Crystal; Space group; Theory; Shortest Zn–neighbor distance in the first coordination shell [Å]; Distance from zinc to the furthest atom in its first coordination sphere [Å]
Cu4ZnAl; C2/m; DFT-PBEsol; 2.547; 2.666
Hg3Zn3Se4Te2; #8; DFT (r2SCAN); 2.448; 2.661